LaAsO3 [P21/c]; r2SCAN+rVV10; m*_DOS,e 3.22 m0; hole DOS mass 9.34 m0; minimum energy separation to the next conduction band for states near the CBM 0.00 eV; electron effective mass in the lightest direction 1.57 m0; electron effective mass in the heaviest direction 2.56 m0; magnitude of the exchange splitting of the conduction band edge 0.00 eV
CdAlSbS [Cc]; r2SCAN+rVV10, without spin-orbit coupling, at 300 K; m*_DOS,e 0.14 m0; hole DOS mass 0.99 m0
Gd2Zr2O7 [Fd-3m]; r2SCAN+rVV10; m*_DOS,e 0.78 m0; hole DOS mass 1.78 m0; minimum energy separation to the next conduction band for states near the CBM 0.99 eV; electron effective mass in the lightest direction 0.81 m0; electron effective mass in the heaviest direction 0.81 m0; magnitude of the exchange splitting of the conduction band edge 0.00 eV
LiGe2N3 [Cmc21, orthorhombic]; r2SCAN, without spin-orbit coupling, at 300 K; m*_DOS,e 0.32 m0; hole DOS mass 4.17 m0
MgAl2SiN4 [I-42m, tetragonal]; a calculation of effective masses (r2SCAN on HSE06's structure, without spin-orbit coupling); m*_DOS,e 0.40 m0; hole DOS mass 8.96 m0; average hole effective mass 2.50 m0; minimum energy separation to the next conduction band for states near the CBM 0.94 eV; electron effective mass in the lightest direction 0.38 m0; electron effective mass in the heaviest direction 0.45 m0
perovskite HoVO3; r2SCAN+rVV10; m*_DOS,e 3.50 m0; hole DOS mass 7.95 m0; minimum energy separation to the next conduction band for states near the CBM 0.00 eV; electron effective mass in the lightest direction 1.85 m0; electron effective mass in the heaviest direction 2.26 m0; magnitude of the exchange splitting of the conduction band edge 0.93 eV
hafnium carbodiimide [Pbcn, orthorhombic]; DFT-r2SCAN; m*_DOS,e 1.22 m0; hole DOS mass 1.71 m0; minimum energy separation to the next conduction band for states near the CBM 0.14 eV; electron effective mass in the lightest direction 0.60 m0; electron effective mass in the heaviest direction 2.45 m0; magnitude of the exchange splitting of the conduction band edge 0.00 eV
SrGaAlSe4 [P4/nbm, tetragonal]; r2SCAN+rVV10, without spin-orbit coupling, at 300 K; m*_DOS,e 0.35 m0; hole DOS mass 2.69 m0
CuCdAlTe3 [Cm, monoclinic]; r2SCAN+rVV10; m*_DOS,e 0.13 m0; hole DOS mass 1.18 m0; minimum energy separation to the next conduction band for states near the CBM 0.90 eV; electron effective mass in the lightest direction 0.12 m0; electron effective mass in the heaviest direction 0.18 m0; magnitude of the exchange splitting of the conduction band edge 0.00 eV
cubic strontium titanium oxide [Pm-3m, cubic]; r2SCAN+rVV10; m*_DOS,e 2.28 m0; hole DOS mass 5.15 m0; electron effective mass in the lightest direction 0.68 m0; electron effective mass in the heaviest direction 0.68 m0; smallest principal effective mass of holes 1.82 m0 [experimental value: electron mass = 1.3 m_e (density-of-states, degenerate n-type, Schottky barrier tunnelling)]
MgCd4O5 [P3m1]; DFT-r2SCAN; m*_DOS,e 0.16 m0; hole DOS mass 2.56 m0; minimum energy separation to the next conduction band for states near the CBM 0.45 eV; electron effective mass in the lightest direction 0.15 m0; electron effective mass in the heaviest direction 0.33 m0; magnitude of the exchange splitting of the conduction band edge 0.00 eV
NaScP2S6 [P-31c, trigonal]; DFT-r2SCAN; m*_DOS,e 8.62 m0; hole DOS mass 7.48 m0; minimum energy separation to the next conduction band for states near the CBM 0.00 eV; electron effective mass in the lightest direction 2.31 m0; electron effective mass in the heaviest direction 12.1 m0; magnitude of the exchange splitting of the conduction band edge 0.00 eV
GdBiSe3 [R3m]; r2SCAN+rVV10; m*_DOS,e 0.34 m0; hole DOS mass 1.08 m0; minimum energy separation to the next conduction band for states near the CBM 0.83 eV; electron effective mass in the lightest direction 0.31 m0; electron effective mass in the heaviest direction 1.16 m0; magnitude of the exchange splitting of the conduction band edge 0.02 eV
Mg2CdSe3 [Cc, monoclinic]; r2SCAN+rVV10; m*_DOS,e 0.20 m0; hole DOS mass 2.95 m0; minimum energy separation to the next conduction band for states near the CBM 1.39 eV; electron effective mass in the lightest direction 0.20 m0; electron effective mass in the heaviest direction 0.20 m0; magnitude of the exchange splitting of the conduction band edge 0.00 eV
BaZnO2 [P3121]; DFT-r2SCAN; m*_DOS,e 0.40 m0; hole DOS mass 4.79 m0; minimum energy separation to the next conduction band for states near the CBM 1.45 eV; electron effective mass in the lightest direction 0.38 m0; electron effective mass in the heaviest direction 0.42 m0; magnitude of the exchange splitting of the conduction band edge 0.00 eV
PbCu2SiS4 [P3221, trigonal]; DFT-r2SCAN; m*_DOS,e 3.24 m0; hole DOS mass 1.26 m0; minimum energy separation to the next conduction band for states near the CBM 0.00 eV; electron effective mass in the lightest direction 0.58 m0; electron effective mass in the heaviest direction 1.47 m0; magnitude of the exchange splitting of the conduction band edge 0.00 eV
BaSrCaMoO6 [F-43m, cubic]; r2SCAN+rVV10; m*_DOS,e 2.46 m0; hole DOS mass 7.12 m0; minimum energy separation to the next conduction band for states near the CBM 0.78 eV; electron effective mass in the lightest direction 0.95 m0; electron effective mass in the heaviest direction 0.95 m0; magnitude of the exchange splitting of the conduction band edge 0.00 eV
tungsten dinitride [P6422, hexagonal]; r2SCAN, without spin-orbit coupling, at 300 K; m*_DOS,e 0.30 m0; hole DOS mass 1.95 m0
CsTbS2 [P63/mmc]; DFT-r2SCAN; m*_DOS,e 1.18 m0; hole DOS mass 3.88 m0; minimum energy separation to the next conduction band for states near the CBM 0.31 eV; electron effective mass in the lightest direction 0.48 m0; electron effective mass in the heaviest direction 0.57 m0; magnitude of the exchange splitting of the conduction band edge 0.00 eV
NaTbSe2 [I41/amd]; DFT-r2SCAN; m*_DOS,e 0.47 m0; hole DOS mass 0.87 m0; minimum energy separation to the next conduction band for states near the CBM 0.83 eV; electron effective mass in the lightest direction 0.27 m0; electron effective mass in the heaviest direction 1.53 m0; magnitude of the exchange splitting of the conduction band edge 0.00 eV
Sn2O3 [R-3]; DFT-r2SCAN; m*_DOS,e 4.51 m0; hole DOS mass 0.83 m0; minimum energy separation to the next conduction band for states near the CBM 0.62 eV; electron effective mass in the lightest direction 0.90 m0; electron effective mass in the heaviest direction 1.54 m0; magnitude of the exchange splitting of the conduction band edge 0.00 eV
CaGa4O7 [C2/c]; a calculation of effective masses (r2SCAN on HSE06's structure, without spin-orbit coupling); m*_DOS,e 0.37 m0; hole DOS mass 6.12 m0; average hole effective mass 2.81 m0; minimum energy separation to the next conduction band for states near the CBM 2.75 eV; electron effective mass in the lightest direction 0.37 m0; electron effective mass in the heaviest direction 0.39 m0
CaTi2SnO6 [Amm2, orthorhombic]; DFT-r2SCAN; m*_DOS,e 2.65 m0; hole DOS mass 2.20 m0; minimum energy separation to the next conduction band for states near the CBM 1.04 eV; electron effective mass in the lightest direction 0.99 m0; electron effective mass in the heaviest direction 30.38 m0; magnitude of the exchange splitting of the conduction band edge 0.00 eV
Bi2In4S9 [P21/m, monoclinic]; a calculation of effective masses (r2SCAN on HSE06+D3's structure, without spin-orbit coupling); m*_DOS,e 0.76 m0; hole DOS mass 3.07 m0; average hole effective mass 1.68 m0; minimum energy separation to the next conduction band for states near the CBM 0.06 eV; electron effective mass in the lightest direction 0.25 m0; me* (r2SCAN, heaviest direction) 0.94 m0
lanthanum(III) sulfide [Pnma, orthorhombic]; a calculation of effective masses (r2SCAN on HSE06's structure, without spin-orbit coupling); m*_DOS,e 0.50 m0; hole DOS mass 2.21 m0; average hole effective mass 1.12 m0; minimum energy separation to the next conduction band for states near the CBM 0.42 eV; electron effective mass in the lightest direction 0.49 m0; electron effective mass in the heaviest direction 0.52 m0
8H-zinc(II) sulfide; r2SCAN+rVV10; m*_DOS,e 0.20 m0; hole DOS mass 1.84 m0; minimum energy separation to the next conduction band for states near the CBM 0.44 eV; electron effective mass in the lightest direction 0.20 m0; electron effective mass in the heaviest direction 0.21 m0; magnitude of the exchange splitting of the conduction band edge 0.00 eV [experimental value: ZnS (hexagonal (C6v)): electron mass = 0.28 m_e (single crystal)]
CsTlO2 [P63/mmc]; DFT-r2SCAN; m*_DOS,e 0.34 m0; hole DOS mass 8.72 m0; minimum energy separation to the next conduction band for states near the CBM 0.72 eV; electron effective mass in the lightest direction 0.35 m0; electron effective mass in the heaviest direction 0.35 m0; magnitude of the exchange splitting of the conduction band edge 0.00 eV
InGa2N3 [Cmc21]; DFT-r2SCAN; m*_DOS,e 0.14 m0; hole DOS mass 2.32 m0; minimum energy separation to the next conduction band for states near the CBM 2.58 eV; electron effective mass in the lightest direction 0.14 m0; electron effective mass in the heaviest direction 0.15 m0; magnitude of the exchange splitting of the conduction band edge 0.00 eV
lead tetragermanate [C2, monoclinic]; DFT-r2SCAN; m*_DOS,e 4.74 m0; hole DOS mass 8.29 m0; minimum energy separation to the next conduction band for states near the CBM 1.16 eV; electron effective mass in the lightest direction 0.83 m0; electron effective mass in the heaviest direction 21.36 m0; magnitude of the exchange splitting of the conduction band edge 0.00 eV
distrontium cerium oxide [Pbam, orthorhombic]; a calculation of effective masses (r2SCAN on HSE06's structure, without spin-orbit coupling); m*_DOS,e 23.01 m0; hole DOS mass 3.50 m0; average hole effective mass 4.10 m0; minimum energy separation to the next conduction band for states near the CBM 0.00 eV; electron effective mass in the lightest direction 11.52 m0; magnitude of the exchange splitting of the conduction band edge 0.00 eV
Cd4ZnTe5 [I-4, tetragonal]; r2SCAN+rVV10; m*_DOS,e 0.10 m0; hole DOS mass 1.61 m0; minimum energy separation to the next conduction band for states near the CBM 2.59 eV; electron effective mass in the lightest direction 0.10 m0; electron effective mass in the heaviest direction 0.10 m0; magnitude of the exchange splitting of the conduction band edge 0.00 eV
Ba2Ga6O11 [Pnnm, orthorhombic]; a calculation of effective masses (r2SCAN on HSE06's structure, without spin-orbit coupling); m*_DOS,e 0.34 m0; hole DOS mass 11.50 m0; average hole effective mass 14.50 m0; minimum energy separation to the next conduction band for states near the CBM 0.27 eV; electron effective mass in the lightest direction 0.33 m0; electron effective mass in the heaviest direction 0.37 m0